BaPd₂Zn₃ in Cmcm by r2SCAN -> nearest neighbours (Pd–Zn) 2.56 Å, nearest neighbours (Zn–Zn) 2.58 Å, nearest neighbours (Ba–Zn) 3.32 Å
La₂Rh₄GaSb₃ in P-4m2 by r2SCAN -> resistivity times mean free path along worst axis 46.1 ×10⁻¹⁶ Ω m², spin polarisation of current 6 %
Li₂Tl₃InBr₆ in C2/m by r2SCAN+rVV10 shifted to the HSE06 gap -> refractive index at long wavelengths 2.20, electronic permittivity 4.83, refractive index at 589 nm 2.35, birefringence at long wavelengths 0.046, birefringence at 589 nm 0.069, onset of direct absorption at 1 per μm 2.49 eV
CuNiP₂O₇ in C2 by r2SCAN+U shifted to the HSE06 gap -> refractive index at long wavelengths 1.76, electronic permittivity 3.10, refractive index at 589 nm 1.80, birefringence at long wavelengths 0.116, birefringence at 589 nm 0.140, Abbe number 26